DFT results

A (11$\bar{2}$0)-oriented surface of SnMnTl$_{2}$Cl$_{6}$ (space group R$\bar{3}$) (11.1 Å film) was studied in r²SCAN (remark: not the ground state), where its magnetic moment equals 0.50 Bohr magnetons per atom. Ag$_{5}$CuNi$_{8}$ (space group Amm2) was studied in GGA-PBEsol, where its magnetic moment equals 0.31 Bohr magnetons per atom. Within LDA, Ga$_{5}$Co$_{4}$Rh (space group P4/mmm) is found to have a magnetic moment of 0.00 Bohr magnetons per atom. Within HISS, a film with its surfaces parallel to the (11$\bar{2}$0) planes of Al$_{5}$NiCo$_{2}$Ru$_{2}$ (about 8 Å thick (on the ordered crystal's own axes), with Cu for the outermost Al) is found to have a magnetic moment of 0.50 Bohr magnetons per atom. A (1 1 0)-oriented surface of Au$_{4}$Mn$_{3}$ (space group I4/mmm) (9.3 Å film) was studied in r²SCAN (remark: not the ground state), where its magnetic moment equals 1.92 Bohr magnetons per atom. Within r2SCAN+rVV10, the (100) surface of Sr2FeReO6 (space group I4/m) (8.3 Å film) (remark: doubtful) is found to have a magnetic moment of 0.43 Bohr magnetons per atom. Within LDA, a (0 1 0)-oriented surface of Cu$_{4}$NiCo (space group Cm) (6.1 Å film) is found to have a magnetic moment of 0.32 Bohr magnetons per atom. Within GGA-PBEsol, a (1 0 0)-oriented surface of Fe$_{4}$HfGe$_{2}$ (space group P4$_{2}$/mnm) (6.9 Å film) is found to have a magnetic moment of 0.72 Bohr magnetons per atom. Within HSE, a (1 1 0)-oriented surface of Al$_{5}$CoMn$_{4}$ (space group P4/mmm) (3.9 Å film) is found to have a magnetic moment of 1.70 Bohr magnetons per atom. Within r2SCAN+rVV10, a (10$\bar{1}$0)-oriented surface of Mn$_{4}$NbZr (space group P$\bar{3}$m1) (12.5 Å film) is found to have a magnetic moment of 1.80 Bohr magnetons per atom. Within r²SCAN, a film with its surfaces parallel to the (10$\bar{1}$0) planes of V$_{2}$Nb$_{4}$C$_{3}$ (about 9 Å thick ({11-20} on the underlying hexagonal axes), with W for the outermost Nb) is found to have a magnetic moment of 0.20 Bohr magnetons per atom. Within vdW-DF2, a (1 0 0)-oriented surface of Ni$_{3}$Mn (space group I4/mmm) (7.0 Å film) (remark: not the ground state) is found to have a magnetic moment of 1.29 Bohr magnetons per atom.